Q: What does r2SCAN give for Y3Mg2Ir3Zn (Amm2, #38)?
A: The DOS at EF is 0.44 per eV per atom.

Q: What does r2SCAN give for Ta2FeCoRh2Zn2 (P-4m2, #115)?
A: The local magnetic moment on Ta is 0.10 μB, the local magnetic moment on Fe is -1.65 μB and the local magnetic moment on Co is 1.42 μB.

Q: What does r2SCAN give for CaAg9Sn2 (R-3m, #166)?
A: The plasma frequency ωp is 4.55 eV, the root-mean-square Fermi velocity is 6.66 ×10⁵ m/s, the ρ·λ is 17.4 ×10⁻¹⁶ Ω m², the lowest plasma frequency ωp is 4.33 eV, the largest principal plasma frequency is 4.96 eV and the ρλ product along the best axis is 15.0 ×10⁻¹⁶ Ω m².

Task: estimate the r2SCAN result for Li11GeAs5 (Cm, #8).
Answer: centre of gravity of the occupied As 4p states with respect to the Fermi energy -2.00 eV

Q: What does r2SCAN give for MgSc2Zr3N6 (C2/m, #12)?
A: The bulk resistivity times mean free path along the axis where the product is largest is 15.6 ×10⁻¹⁶ Ω m².

Task: estimate the r2SCAN result for La2ScIn (P4/mmm).
Answer: PDOS(EF) of lanthanum 5d orbitals per eV per atom of La 0.96, PDOS(EF) of lanthanum 4f orbitals per eV per atom of La 0.11, PDOS(EF) of scandium 3d orbitals per eV per atom of Sc 1.11, PDOS(EF) of indium 5s orbitals per eV per atom of In 0.004 and PDOS(EF) of indium 5p orbitals per eV per atom of In 0.17

Q: What does r2SCAN give for Fe6Al2B (P-62m, #189) (remark: metallic, and in good metals electrons carry most of the heat)?
A: The ratio of bulk modulus to shear modulus is 2.07, the longitudinal sound velocity vL is 6.26 km s⁻¹, the shear wave velocity is 3.39 km s⁻¹, the mean sound velocity vm is 3.79 km s⁻¹, the T_Debye is 499 K and the lower limit of lattice thermal conductivity is 1.4 W m-1 K-1.

Q: What does r2SCAN give for PmSm4N5 (I4, #79)?
A: The volume is 16.2 Å3/atom.

Task: estimate the r2SCAN result for Ti6Fe5Ni (Cmmm).
Answer: Js 0.15 T and spin polarization P at the Fermi energy 45 %

Q: What does r²SCAN shifted to the HSE06 gap give for Rh2TeO6 (P42/mnm)?
A: The n⊥c (λ = 589 nm) is 2.60 and the nc(589 nm) is 2.90.

Task: estimate the r2SCAN result for YbMgTl2 (Fm-3m).
Answer: average partial charge on ytterbium by Bader partitioning 1.28 e, average partial charge on magnesium by Bader partitioning 1.42 e and average partial charge on thallium by Bader partitioning -1.35 e

Q: What does r2SCAN give for BaPdZnGa2 (I-4m2, #119)?
A: The interband ε2 at 3 eV is 8.0 and the interband ε2 at 5 eV is 5.6.

Task: estimate the r2SCAN result for NaLa2SbO6 (R-3, #148).
Answer: E_hull 30 meV atom⁻¹, cohesive energy of the solid 5.64 eV per atom, calculated density 6.26 g/cc and energy of formation including the spin-orbit interaction -2.787 eV per atom

Task: estimate the r²SCAN+rVV10 result for K3AgS2 (R-3c, #167).
Answer: volume 31.0 Å3/atom

Q: What does r2SCAN give for Ni5CuGa3 (P63/mcm, #193)?
A: The PDOS(EF) of nickel 3d orbitals per eV per atom of Ni is 0.58, the PDOS(EF) of copper 3d orbitals per eV per atom of Cu is 0.11, the PDOS(EF) of gallium 4s orbitals per eV per atom of Ga is 0.038 and the PDOS(EF) of gallium 4p orbitals per eV per atom of Ga is 0.29.

Task: estimate the r²SCAN+U result for Ra2Pu2O7 (Imma, #74).
Answer: energy separation between the spin-up and spin-down valence band maxima 0.96 eV and opposite-spin conduction band edge above the CBM 0.61 eV

Task: estimate the r2SCAN result for BiInNbO6 (P42nm).
Answer: DOS at EF 0.18 per eV per atom

Q: What does r2SCAN give for Ca2Pd3Ge (R-3m, #166)?
A: The K0 is 100 GPa.

Task: estimate the r2SCAN result for Sc4Mo3 (Cmme, #67).
Answer: shortest Mo–Mo bond length 2.68 Å and shortest Sc–Mo bond length 2.77 Å

Q: What does r2SCAN give for SrPd3O4 (Pm-3n, #223)?
A: The volume-normalised absorption cross-section of a small spherical particle in water over 400–700 nm is 20 μm²/μm³ and the volume-normalised absorption cross-section of a small spherical particle in water over 700–1350 nm is 5.4 μm²/μm³.

Task: estimate the r²SCAN+rVV10 result for SrBi4S7 (Cm, #8).
Answer: ⟨V_Bader⟩(Sr) 18.7 Å³, ⟨V_Bader⟩(Bi) 23.0 Å³ and ⟨V_Bader⟩(S) 29.4 Å³

Task: estimate the r2SCAN result for TaVSi (P-62m, #189).
Answer: Js 0.33 T and spin polarization P at the Fermi energy -24 %

Task: estimate the r2SCAN result for Na5PaS5 (C2/m, #12).
Answer: electron effective mass along [010] 9.3 m_e

Task: estimate the r²SCAN+U+rVV10 result for Cs2CrCl6 (P63mc).
Answer: ⟨V_Bader⟩(Cs) 34.7 Å³, ⟨V_Bader⟩(Cr) 8.3 Å³ and ⟨V_Bader⟩(Cl) 29.2 Å³

Task: estimate the r²SCAN+U result for WO(PO4) (C2/c, #15).
Answer: elastic constant C11 322 GPa, elastic constant C12 44.3 GPa, elastic constant C13 123 GPa, elastic constant C22 56.5 GPa, elastic constant C23 16.6 GPa and elastic constant C33 265 GPa

Q: What does r2SCAN give for La2Pt3Ga5 (Ibam)?
A: The real permittivity ε′ at 633 nm is -0.56 and the ε″(633 nm) is 14.

Task: estimate the r2SCAN result for MgPd6Ag5 (Cmmm, #65).
Answer: PDOS(EF) of palladium 4d orbitals per eV per atom of Pd 0.40 and PDOS(EF) of silver 4d orbitals per eV per atom of Ag 0.066

Task: estimate the r2SCAN result for ZnP2O6 (Cc).
Answer: pressure derivative of the band gap 68.4 meV/GPa, computed volume deformation potential of the band gap aV -2.32 eV, computed aV (lowest direct gap) -2.48 eV and bulk modulus 34.0 GPa

Q: What does r2SCAN give for Lu3NiGa5 (P-62m)?
A: The unscreened plasma energy of the conduction electrons is 3.03 eV, the lowest volume plasmon energy Ep is 15.03 eV, the solar absorptivity of the opaque material is 45 %, the luminous transmittance T_lum for a 10 nm thin film is 20 %, the energy width ΔE of the hyperbolic window is 0.00 eV and the mean imaginary dielectric constant ε₂ due to interband transitions at wavelengths of 800 to 2500 nm is 26.

Task: estimate the r2SCAN result for CrRu6Ga5 (Cmmm, #65).
Answer: formation energy -0.30 eV per atom

Q: What does r²SCAN+U give for BaNi2F8 (C2, #5)?
A: The magnitude of e²qQ/h at the Ni site is 24.8 MHz and the highest nuclear quadrupole resonance frequency of nickel is 12.6 MHz.

Task: estimate the r2SCAN result for Co4BP3 (Pm, #6).
Answer: DOS at EF 0.18 per eV per atom